Calculated properties

| crystal | symmetry | case | theory | lowest Γ-point phonon frequency excluding acoustic modes (imaginary reported as negative) [cm-1] |
|---|---|---|---|---|
| Sr2AlNbO6 | #123 | - | MACE-MPA-0 (machine-learned potential) | 55.95 |
| InAlAsSb | R3m | -1.5% uniaxial strain along [0001] | PBE+D3(BJ) | 42.10 |